Calculated properties

## SnGeBi4Te8 in #12, sheet, 2 monolayers
rev-vdW-DF2 results
conduction band minimum below the vacuum level: 4.53 eV